formula & symmetry & case & method & result \\
\hline
GaTeCl & Pnnm & 2D slab, 2-layer stack & r²SCAN+D3(BJ) & calculated band gap 2.62 eV \\
hcp indium metal (0001) surface & P63/mmc & film thickness 7.9 Å & r²SCAN & mean distance to the nearest neighbour 3.275 Å; distance between the film's outermost nuclei 5.263 Å; shortest distance between two atoms 3.275 Å \\
ordered In0.5Al0.5Sb0.5As0.5 & P3m1 & - & r²SCAN+D3(BJ)-ATM & volume 28.5 Å³ per atom \\
ordered Cs2Hf0.5Zr0.5Br6 & R-3m & - & PET-OMat-S+D3(BJ) (machine-learned potential) & bulk modulus 14 GPa \\